- CuGaS2O8 [C2/m], p-type conduction: r2SCAN+SOC (remark: The holes are so heavy that they may hop rather than move in bands, which the calculation assumes) S (600 K, doping 1e+18 cm⁻³) 821 μV/K, S (600 K, doping 1e+19 cm⁻³) 623 μV/K, S (600 K, doping 1e+20 cm⁻³) 424 μV/K, S (600 K, doping 1e+21 cm⁻³) 221 μV/K
- AcOCl [P4/nmm]: r²SCAN closest Ac–O contact distance 2.48 Å, closest Ac–Cl contact distance 3.24 Å
- Cu2ZnSiS4 [Pc], Cu 2p3/2 core level: HSE06 binding energy relative to the valence band maximum 929.39 eV
- PtSe2 [R-3m], at 300 K: r2SCAN+rVV10 Λ_median of heat-carrying phonons 200 nm, median group velocity of heat-carrying phonons 2.5 km/s, median τ of heat-carrying phonons 55 ps
- Bi2YO4Br [P4/mmm], free carriers (electrons): r2SCAN+SOC S (600 K, doping 1e+18 cm⁻³) -436 μV/K, S (600 K, doping 1e+19 cm⁻³) -243 μV/K, S (600 K, doping 1e+20 cm⁻³) -89 μV/K
- LaTi3O7 [P21/m]: r2SCAN+U constant-volume specific heat capacity at 298 K 0.533 J/g·K
- Ag3SF [R3]: HSE06+SOC 900 K conductivity-to-relaxation-time ratio (undoped) 0.0013 ×10¹⁸ per Ω m s
- Au3Hf [Pmmn]: r²SCAN Drude plasma frequency 4.8 eV, rms Fermi velocity 0.63 ×10⁶ m/s, D(EF) including both spins 0.40 per eV per atom, electron-phonon coupling parameter λep 0.39, transport electron-phonon coupling constant 0.41, phonon energy at which the cumulative transport electron-phonon coupling reaches half its total 8.9 meV
- SnHf3Sr4O12 [P-1], at 600 K: r²SCAN intragrain lattice thermal conductivity along a for a grain size of 100 nm 2.1 W m⁻¹ K⁻¹, b-axis lattice thermal conductivity of a single 100 nm grain 2.1 W m⁻¹ K⁻¹, lattice contribution to the thermal conductivity along c within one grain of size 100 nm 2.1 W m⁻¹ K⁻¹
- GaRuFeTa [F-43m]: r²SCAN phonon band centre 197 cm-1, Debye temperature from the mean phonon frequency 379 K, largest gap in the vibrational density of states (VDOS) 0 cm-1, zero-point energy correction 36.7 meV/atom, constant-volume specific heat capacity at 298 K 0.226 J/g·K
- RuCa3LiO6 [R-3c], at 300 K: r²SCAN intragrain lattice thermal conductivity along a for a grain size of 100 nm 2.5 W m⁻¹ K⁻¹, b-axis lattice thermal conductivity of a single 100 nm grain 2.5 W m⁻¹ K⁻¹, lattice contribution to the thermal conductivity along c within one grain of size 100 nm 3.2 W m⁻¹ K⁻¹
- I-WCu2S4 [I-42m], p-type conduction: r2SCAN+SOC S (600 K, doping 1e+18 cm⁻³) 722 μV/K, S (600 K, doping 1e+19 cm⁻³) 524 μV/K, S (600 K, doping 1e+20 cm⁻³) 328 μV/K, S (600 K, doping 1e+21 cm⁻³) 147 μV/K
- beta-As2Te3 [R-3m]: r2SCAN+SOC (remark: The undoped crystal's own electrons and holes change the coefficient by 10 μV/K or more up to 10¹⁸ per cm³ at 300 K, up to 10¹⁹ at 600 K and up to 10²⁰ at 900 K, and the second set's often at heavier doping and lower temperature too. Those values, of which some even have their sign reversed, hang on the gap, and on giving electrons and holes the same relaxation time. r2SCAN usually makes a gap too narrow. HSE06 gives these bands a gap of 0.38 eV) undoped Seebeck coefficient at 300 K -99 μV/K, undoped Seebeck coefficient at 600 K -60 μV/K, undoped Seebeck coefficient at 900 K -56 μV/K
- Ca2SrTe3 [Immm]: r2SCAN+rVV10 and r2SCAN frequency of the strongest Raman-active phonon 184 cm-1, Raman peak area percent (strongest line) 45, Raman efficiency dS/dΩ of the most intense line 10 ×10⁻⁹ per cm per sr, summed Raman efficiency ΣS_i (all peaks) 22 ×10⁻⁹ per cm per sr, average high-frequency dielectric constant ε∞ 5.74
- BaCuP2O7 [P-1], at 600 K: r²SCAN 50% thermal conductivity accumulation frequency at 100 nm grain size 61 cm-1, 90% thermal conductivity accumulation frequency at 100 nm grain size 561 cm-1
- Ba2PtZrO6 [Fm-3m], at 300 K: r²SCAN Λ_median of heat-carrying phonons 55 nm, median group velocity of heat-carrying phonons 3.1 km/s, median τ of heat-carrying phonons 13 ps